Computed values

- trigonal Hg3Al3S3IBr2 [P31m, trigonal]: optB88-vdW (remark: doubtful: the cell and its end members may not have kept one structure) mixing energy relative to HgAlSBr and HgAlSI in the P3m1 structure -5.682 meV atom⁻¹